Formula & Case & Theory & Remark & Adsorption energy penalty vs. the clean surface (positive = weaker binding) [eV] \\
\hline
RuCp2 adsorbed on Ru(0001) precovered with 10.1 O per nm² & 1.59 nm² cell & r2SCAN+rVV10//rev-vdW-DF2 & the same calculation in rev-vdW-DF2 missed its lab check on clean surfaces; includes a transfer of charge that depends on the cell, and is probably overstated; it binds differently on the clean surface & 0.50 \\
HCO adsorbed on Mo(110) precovered with 2.3 (Cp) per nm² & 1.75 nm² cell & RPBE//rev-vdW-DF2 & the same calculation in rev-vdW-DF2 missed its lab check on clean surfaces; the clean surface's cell may differ in width & 0.31 \\